optB86b-vdW predicts that a (101) slab of tetragonal La2Cu2Ga (space group #127) (5.2 Å slab) has a work function of 2.81 eV.